Simulation summary

With the mean of r2SCAN and BEEF-vdW, we obtain for oxygen on Zr(0001), after 100 L of O2 at 300 K (remark: a bulk oxide is more stable) an adsorption energy of the last O atoms of -4.82 eV and a mean O adsorption energy of -5.62 eV.

With r2SCAN (VASP, on a learned potential's structure), we obtain for Se hopping along Si⁰-Si²⁺-O at a Si(110)/SiO2 interface, model C (entry 10: Si-Si 2.40 Å, Si-O-Si 135°) a migration barrier of 1.76 eV.

Calculations on Si-site Ga at the junction of amorphous Ti0.33(Si,Ge)0.67 with Si0.5Ge0.5 (sample no. 3, layer 2, site no. 1, local environment: 2 Ge, 2 Si) with r²SCAN yield a volume added by the dopant of 1.58 Å³, an energy left once the dopant is taken out of 0.00088 eV and a volume change left once the dopant is taken out, in size of 0.27 Å³.

With r²SCAN, we obtain for Al for Si in plane 2 (site 2, with 1 Ti, 2 Ge and 2 Si as neighbours) at a contact of amorphous Ti0.50(Si,Ge)0.50 on Si0.5Ge0.5, sample 2 a volume added by the dopant of -3.21 Å³, an energy left once the dopant is taken out of 0.0024 eV and a volume change left once the dopant is taken out, in size of 1.1 Å³.